Calculated properties

Hg2SSe in P3m1 by LDA → frequency of the lowest Γ-point optical mode (negative values denote imaginary frequencies) 18.90 cm^-1
Sr2Hg4CdIn in R-3m, +1.6% uniaxial strain along [1-100] by PET-MAD-S 1.6 (machine-learned potential) → average volume per atom 26.5 Å³ per atom
Ta2VNb3C6 in C2/m, (100) biaxial strain, ε = +2.25% by rSCAN → DOS near EF (about ±0.4 eV) 0.403 states/eV per atom
SrHfO3 in Imma, (001) biaxial strain, ε = -3% by WC (remark: doubtful) → hole effective mass mh* harmonically averaged over directions 0.666 mₑ
Li2MnCoP2 in P-4m2, (001) biaxial strain, ε = +1% by PBE → calculated band gap 0.00 eV
Ti3Ta5C4 in P3m1 by PBEsol → DOS near EF (about ±0.4 eV) 0.643 states/eV per atom
Ga2SeS in P63mc, +2% strain along [1-100], no Poisson relaxation by PBEsol+D3 → calculated lowest direct band-gap energy E_dir 0.960 eV
B1 BaS, lattice parameters set to BaSe values by PBEsol → static k value 19.3; vs experiment: unstrained BaS (Fm-3m): static permittivity = 11.3